Simulation summary

| Formula | Symmetry | Case | Method | Remark | E_vac − E_F [eV] |
|---|---|---|---|---|---|
| PtIn2(311) surface | Fm-3m, No. 225 | 3.8 Å film | HSE06 | - | 3.74 |
| AuAg8 | I4/mmm | (100) surface, 12.9 Å film | vdW-DF | - | 4.05 |
| Mg5Rh4Ga2 | P-1 | (001) surface, 7.5 Å film | PBEsol | - | 3.99 |
| stannite Cu2FeSnS4(100) surface | - | 13.5 Å film | r2SCAN | not the ground state | 5.69 |
| La2NiAgZn(001) surface | P2_1/m, No. 11 | 20.7 Å film | HSE06 | - | 2.88 |
| SrCaAuAg(110) surface | F-43m, No. 216 | 10.5 Å film | HISS | - | 2.56 |
| MgPd2Sb | Fm-3m | (110) surface, 4.6 Å film | LDA | - | 4.40 |
| ScNi2B2C | - | thin (100)-oriented layer, about 8 Å thick (on the ordered crystal's own axes), with Pd for the outermost Ni | HSE06 | - | 4.34 |
| PtNi4Cu4 | I4/mmm | (100) surface, 15.2 Å film | HSE06 | doubtful | 4.17 |
| GeTiTe3 | - | neutral Vac_{Ti} in a sheet, 30-atom cell | PBEsol | - | 4.91 |
| Fe5Ga(010) surface | C2/m, No. 12 | 8.0 Å film | PBEsol | - | 4.90 |
| Cu8Si(100) surface | I4/mmm, No. 139 | 15.0 Å film | HSE06 | - | 4.16 |